Simulation summary

1. the first intermediate in the aqueous cleavage of the Si-N bond of Si(OH)3-NHSiH3 (a cluster model of silicon nitride) by NH2O⁻, 3 further explicit waters, etchant at 1 mol/L, associative path; at this point: adduct: B3LYP-D4/C-PCM r(Si–N_leaving) 1.737 angstrom
2. product complex of the gas-phase reaction Si(CH3)3(NHSi(CH3)3) + Si(OH)(OSiH3)3 → Si(CH3)3(OSi(OSiH3)3) + Si(CH3)3(NH2), singlet; second reactant: a molecular model of a lone silanol; surface modeled: silica: ωB97X-D3(BJ) d(Si–N) for the bond broken by the reaction 4.16 angstrom, Si-N MBO (bond broken on reaction) 0.00, d(H–O) for the bond broken by the reaction 2.15 angstrom, H-O MBO (bond broken on reaction) 0.03, Si–O separation for the bond created by the reaction 1.66 angstrom, Mayer bond index of the Si-O bond that the reaction creates 1.00
3. third intermediate in the aqueous cleavage of the Si-N bond of SiF3-N(SiH3)2 (a cluster model of silicon nitride) by F⁻ with NH4⁺, 3 further explicit waters, etchant at 1 mol/L, its parts already together, associative path; at this point: adduct: B3LYP-D4/C-PCM r(Si–N_leaving) 2.020 angstrom, length of the new Si-O bond 1.824 angstrom, entering group–reaction centre–leaving group bond angle 86 deg
4. third transition state in the aqueous cleavage of the Si-N bond of Si(NHSiH3)(OSiH3)(OH)-NHSiH3 (a cluster model of silicon oxynitride) by water, 3 further explicit waters, in pure water, associative path; at this point: Si-N breaks: B3LYP-D4/C-PCM r(Si–N_leaving) 2.499 angstrom, magnitude of the imaginary wavenumber 108 1/cm
5. SiCl(OH)2-NHSiH3(aq), before any attack on the bond shown by the dash: B3LYP-D4/C-PCM r(Si–N_leaving) 1.688 angstrom
6. product complex of the gas-phase reaction Si(CH3)3(N(CH3)2) + Si(OH)3(Si(OH)3) → Si(CH3)3(Si(OH)3) + Si(OH)3(N(CH3)2), singlet; second reactant: a molecular model of an oxygen vacancy, which is an Si-Si bond; surface modeled: silica: ωB97X-D3(BJ) d(Si–N) for the bond broken by the reaction 5.08 angstrom, Si-N MBO (bond broken on reaction) 0.00, d(Si–Si) of the breaking bond 4.14 angstrom, Mayer index for the Si–Si bond that undergoes scission 0.00, internuclear distance R(Si–Si) of the bond created by the reaction 2.32 angstrom, Si–Si Mayer bond order (bond formed in the reaction) 0.90
7. the intermediate in the aqueous cleavage of the Si-N bond of Si(OH)2-NH in the ring Si(OH)2NH(SiH2NH) (a cluster model of silicon nitride) by water, 3 further explicit waters, in pure water, associative path; at this point: adduct: B3LYP-D4/C-PCM r(Si–N_leaving) 2.082 angstrom
8. second transition state of the Si-N bond-breaking wet-etch reaction between aqueous H3PO4 and Si(NH2)F2-NHSiH3 (SiN_x cluster model), 3 further explicit waters, etchant at 1 mol/L, associative path; at this point: Si-O forms: B3LYP-D4/C-PCM r(Si–N_leaving) 1.737 angstrom, magnitude of the imaginary wavenumber 84 1/cm, internuclear distance of the nascent Si–O bond 2.758 angstrom, ∠(forming bond, bond to LG) 175 deg
9. first Si-N cleavage intermediate (silicon nitride cluster model Si(NH2)2F-NHSiH3, etchant H3PO4, aqueous), 3 further explicit waters, etchant at 1 mol/L, associative path; at this point: adduct: B3LYP-D4/C-PCM r(Si–N_leaving) 1.723 angstrom, length of the new Si-O bond 1.706 angstrom, entering group–reaction centre–leaving group bond angle 117 deg
10. the fourth intermediate in the aqueous cleavage of the Si-N bond of Si(NH2)3-N(CH3)SiH3 (a cluster model of SiCN) by acid hydrolysis with H3O⁺, 3 further explicit waters, etchant at 1 mol/L, associative path; at this point: adduct: B3LYP-D4/C-PCM r(Si–N_leaving) 1.802 angstrom
11. gas-phase ligand-exchange reaction SiH3N(CH3)2 + SiH2Cl2 → SiH3Cl + SiH2ClN(CH3)2: ωB97X-D3(BJ) internuclear separation of the reacting Si–N bond in the first reactant 1.72 angstrom, Mayer's bond order for the reacting silicon-nitrogen bond in the first-listed reactant 1.11, q_Hirshfeld(Si) in the first reactant 0.34 e, second reactant's reacting Si–Cl bond length 2.04 angstrom, Mayer bond order of the reacting Si-Cl bond in the second reactant 1.18, Hirshfeld (stockholder) charge of silicon in the second reactant 0.35 e
12. second intermediate that forms as the OH⁻ ion splits the Si–N bond of an aqueous Si(NH2)F2-N(SiH3)2 cluster used to model Si3N4, 3 further explicit waters, etchant at 1 mol/L, associative path; at this point: adduct: B3LYP-D4/C-PCM r(Si–N_leaving) 1.753 angstrom, length of the new Si-O bond 1.638 angstrom, entering group–reaction centre–leaving group bond angle 122 deg
13. second transition state of the Si-N bond-breaking wet-etch reaction between aqueous HF and SiF3-NHSiH3 (SiN_x cluster model), 3 further explicit waters, etchant at 1 mol/L, associative path; at this point: 2 H transfers: B3LYP-D4/C-PCM r(Si–N_leaving) 1.783 angstrom, magnitude of the imaginary wavenumber 902 1/cm
14. third transition state in the aqueous cleavage of the Si-N bond of Si(NH2)3-N(CH3)2 (a cluster model of SiCN) by F⁻, 3 further explicit waters, etchant at 1 mol/L, associative path; at this point: Si-N breaks: B3LYP-D4/C-PCM r(Si–N_leaving) 2.907 angstrom, magnitude of the imaginary wavenumber 117 1/cm
15. first intermediate in the aqueous cleavage of the Si-N bond of Si(NH2)2-NH in the ring Si(NH2)2NH(SiH2NH)2 (a cluster model of silicon nitride) by F⁻, 3 further explicit waters, etchant at 1 mol/L, associative path; at this point: adduct: B3LYP-D4/C-PCM r(Si–N_leaving) 1.756 angstrom, length of the new Si-F bond 1.850 angstrom, entering group–reaction centre–leaving group bond angle 87 deg
16. the third transition state in the aqueous cleavage of the Si-N bond of Si(NHSiH3)2(OH)-NHSiH3 (a cluster model of silicon nitride) by water (helped by ethylenediamine), 3 further explicit waters, etchant at 1 mol/L, associative path; at this point: H transfer: B3LYP-D4/C-PCM r(Si–N_leaving) 1.839 angstrom, magnitude of the imaginary wavenumber 886 1/cm